With r²SCAN shifted to the HSE06 gap, we obtain for LiZnP3O9 in P212121 a long-wavelength index of refraction of 1.62, an optical permittivity ε_opt of 2.63, a refractive index at 589 nm of 1.63, a long-wavelength birefringence of 0.003, a Δn at 589 nm of 0.003 and an Abbe number of 85.